DFT results

compound, symmetry, system, functional, remark, result
rhombohedral IrNi3Ti4, #166, +0.8% isotropic strain within the (0001) plane, SOGGA, -, "density of states within about 0.2 eV of the Fermi level 1.233 states/eV per atom; energy relative to the unstrained cell 1.242 meV/atom; mean in-plane stress, positive in tension 2.170 GPa"
hexagonal AgAs2Ca2Hg, #187, -, r²SCAN, -, density of states within about 0.2 eV of the Fermi level 0.230 states/eV per atom
rhombohedral Al2Ca, #166, -, LAK, -, density of states within about 0.2 eV of the Fermi level 0.334 states/eV per atom
face-centered cubic Au, -, -, r²SCAN, -, density of states within about 0.2 eV of the Fermi level 0.271 states/eV per atom; mean Fermi velocity 14.23 10⁵ m/s
tetragonal C2Ge2Si3Ta, #115, -, HSE, doubtful, density of states within about 0.2 eV of the Fermi level 0.294 states/eV per atom
In4NSb3, R3m, at 4.5 GPa, HSE, -, density of states within about 0.2 eV of the Fermi level 0.126 states/eV per atom
CaCu3PdZn2, Fmm2, +1.6% biaxial strain in the (001) plane, GGA-PBEsol, -, "density of states within about 0.2 eV of the Fermi level 0.368 states/eV per atom; energy relative to the unstrained cell 3.863 meV/atom; mean in-plane stress, positive in tension 2.616 GPa"
ScPo, P63/mmc, -, r²SCAN+SOC, -, density of states within about 0.2 eV of the Fermi level 0.928 states/eV per atom
hexagonal NTa, #189, -, AM05, -, density of states within about 0.2 eV of the Fermi level 0.097 states/eV per atom
monoclinic CoCu5Pt4, #12, -, LDA, -, density of states within about 0.2 eV of the Fermi level 0.908 states/eV per atom; spin polarisation near the Fermi level -49.75 %; largest spin moment on one atom 1.859 μB
tetragonal AgCaS2, #123, -, HSE, -, density of states within about 0.2 eV of the Fermi level 0.250 states/eV per atom; mean Fermi velocity 9.189 10⁵ m/s
tetragonal CaCdLa, #107, -, r²SCAN, -, density of states within about 0.2 eV of the Fermi level 0.965 states/eV per atom; mean Fermi velocity 2.952 10⁵ m/s